Calculated properties

bare Ru(0001), C atom (in C10H9Ru; bonded to H, 2 C and Ru; one of 7 alike) of the adsorbed product of the step RuCp2 → C10H9Ru* + H* (RuCp2 dissociates at a C-H bond of a ring), coverage 0.99 per nm² by r2SCAN on r2SCAN+rVV10 geometries (remark: the product may have lower forms) → ground-state QTAIM charge of C -0.09 e, initial-state C 1s CLS range over like atoms (max − min) 0.24 eV
OH-terminated amorphous SiO2 (4.1 OH nm⁻²), C atom (in a molecule with no bond to the surface; bonded to 2 H and 2 C; one of 2 alike) of intact adsorbed trimethyl(pyrrolidino)silane, coverage = 0.69/nm2 by r2SCAN on r2SCAN+rVV10 geometries (remark: one small patch, and a learned potential made the glass; the surface is metastable, as it has a lower form; at best metastable, as a reacted form is lower) → ground-state QTAIM charge of C 0.01 e, final-state partial charge on C from Bader analysis, including the charge of the core hole -1.07 e, Bader electron gain ΔN of the adsorbate in response to core ionization (overestimates the transferred charge) 0.05
pristine NiAl (110) facet, C atom (bonded to 2 O, and to Ni of the surface) of intact adsorbed CO2, coverage = 1.08/nm2 by r2SCAN on r2SCAN+rVV10 geometries (remark: at best metastable, as a reacted form is lower) → ground-state QTAIM charge of C 1.22 e, final-state partial charge on C from Bader analysis, including the charge of the core hole 0.24 e, Bader electron gain ΔN of the adsorbate in response to core ionization (overestimates the transferred charge) 0.96
clean α-Al2O3(0001) surface, C atom (bonded to H and 2 C; one of 5 alike) of intact adsorbed benzene, coverage = 0.73/nm2 by r2SCAN on r2SCAN+rVV10 geometries → ground-state QTAIM charge of C -0.12 e, final-state partial charge on C from Bader analysis, including the charge of the core hole -1.22 e, Bader electron gain ΔN of the adsorbate in response to core ionization (overestimates the transferred charge) 0.14, initial-state C 1s CLS range over like atoms (max − min) 0.23 eV
bare Si(100), with buckled dimers (p(2×2)), C atom (in C2H5; bonded to 3 H and C) of reacted AlEt3 (split into C4H10Al (on Si) and C2H5 (on Si)), coverage 0.85 per nm² by r2SCAN on r2SCAN+rVV10 geometries (remark: other products may be lower) → ground-state QTAIM charge of C 0.05 e, final-state partial charge on C from Bader analysis, including the charge of the core hole -1.09 e, Bader electron gain ΔN of the adsorbate in response to core ionization (overestimates the transferred charge) 0.17
clean (110) surface of molybdenum, C atom (in CH3In; bonded to 3 H and In) of reacted InMe3 (split into CH3In (on Mo) and 2 × CH3 (on Mo)), coverage = 0.89/nm2 by r2SCAN on r2SCAN+rVV10 geometries (remark: other products may be lower; a charge-transfer final state, so the main line may lie higher) → final-state partial charge on C from Bader analysis, including the charge of the core hole -1.20 e, Bader electron gain ΔN of the adsorbate in response to core ionization (overestimates the transferred charge) 0.88
bare (010) surface of NiSi (space group Pnma, b < a and b < c), C atom (bonded to N and 2 C) of intact adsorbed aniline, coverage = 0.89/nm2 by r2SCAN on r2SCAN+rVV10 geometries (remark: the thin slab distorts; the surface is metastable, as it has a lower form) → ground-state QTAIM charge of C 0.49 e, final-state partial charge on C from Bader analysis, including the charge of the core hole -0.72 e, Bader electron gain ΔN of the adsorbate in response to core ionization (overestimates the transferred charge) 1.01
clean (111) surface of platinum, C atom (in C9H9O3Ru; bonded to 2 H and C, and to Pt of the surface) of the adsorbed product of the step Ru(dmbd)(CO)3 → C9H9O3Ru* + H* (Ru(dmbd)(CO)3 dissociates at a C-H bond of one of the diene's methyls; dmbd = 2,3-dimethylbutadiene), coverage = 0.94/nm2 by r2SCAN on r2SCAN+rVV10 geometries (remark: the program warned about the relaxation's electronic state; the product may have lower forms) → ground-state QTAIM charge of C -0.06 e, final-state partial charge on C from Bader analysis, including the charge of the core hole -1.05 e, Bader electron gain ΔN of the adsorbate in response to core ionization (overestimates the transferred charge) 0.87
fluorinated monoclinic HfO2(-111), with 18.3 F per nm², C atom (bonded to 2 O and C) of intact adsorbed acetic acid, coverage 0.76 per nm² by r2SCAN on r2SCAN+rVV10 geometries (remark: the surface is metastable, as it has a lower form; a bond of the surface opens; less sure, as electrons probably drifted into a level that the hole pulls down) → final-state partial charge on C from Bader analysis, including the charge of the core hole 0.51 e, Bader electron gain ΔN of the adsorbate in response to core ionization (overestimates the transferred charge) 0.15
clean (111) surface of iridium, C atom (bonded to H and 2 C, and to 2 Ir of the surface; C-C 1.45 to 1.48 Å, C-surface Ir 2.14 to 2.34 Å) of intact adsorbed CoCp2, coverage = 0.98/nm2 by r2SCAN on r2SCAN+rVV10 geometries (remark: partly dissociated, with a bond stretched by over 18%) → ground-state QTAIM charge of C -0.24 e, final-state partial charge on C from Bader analysis, including the charge of the core hole -1.13 e, Bader electron gain ΔN of the adsorbate in response to core ionization (overestimates the transferred charge) 0.93
bare a-InGaZnO4, C atom (bonded to 3 H and N; C-N 1.44 Å; one of 7 alike) of intact adsorbed Sn(NMe2)4, coverage = 0.86/nm2 by r2SCAN on r2SCAN+rVV10 geometries (remark: one small patch, and a learned potential made the glass) → ground-state QTAIM charge of C 0.43 e, final-state partial charge on C from Bader analysis, including the charge of the core hole -0.75 e, Bader electron gain ΔN of the adsorbate in response to core ionization (overestimates the transferred charge) 0.20, initial-state C 1s CLS range over like atoms (max − min) 0.37 eV
pristine RuAl (110) facet, C atom (bonded to 3 H and N; one of 3 alike) of intact adsorbed AlH3(NMe3), coverage = 1.00/nm2 by r2SCAN on r2SCAN+rVV10 geometries (remark: partly dissociated, with a bond stretched by over 18%) → ground-state QTAIM charge of C 0.26 e, initial-state C 1s CLS range over like atoms (max − min) 0.07 eV
bare Si0.5Ge0.5(100), with buckled dimers (p(2×2)), C atom (bonded to H, N and C; one of 2 alike) of intact adsorbed pyridine, coverage 0.82 per nm² by r2SCAN on r2SCAN+rVV10 geometries (remark: one random arrangement of the alloy; less sure, as electrons probably drifted into a level that the hole pulls down) → final-state partial charge on C from Bader analysis, including the charge of the core hole -0.75 e, Bader electron gain ΔN of the adsorbate in response to core ionization (overestimates the transferred charge) 0.54
4H-silicon carbide (P63mc), N_C–H_i pair, 4H polytype, charge 0, on the C site with 4 Si at 1.89 Å, atom: C with 4 Si at 1.89 to 1.90 Å, 3.1 Å from the defect by r2SCAN meta-GGA → C Bader charge q (ground state) -2.73 e, Δq_Bader(C) relative to the pristine bulk 0.00 e
pristine TiN (100) facet, C atom (bonded to 3 H and N; one of 2 alike) of intact adsorbed SiMe3(NMe2), coverage = 0.86/nm2 by r2SCAN on r2SCAN+rVV10 geometries → ground-state QTAIM charge of C 0.28 e
gaseous trimethoxyborane (B(OMe)3), C atom (bonded to 3 H and O; one of 3 alike), free molecule by r2SCAN on r2SCAN+rVV10 geometries → ground-state QTAIM charge of C 0.52 e, final-state partial charge on C from Bader analysis, including the charge of the core hole -0.57 e